| Crystal | Symmetry | System | Method | Emission width at 300 K (hole capture at charge 0) [eV] |
|---|---|---|---|---|
| 3C-SiC | F-43m | Ba on Si's site | DD-RSH-CAM | 0.46 |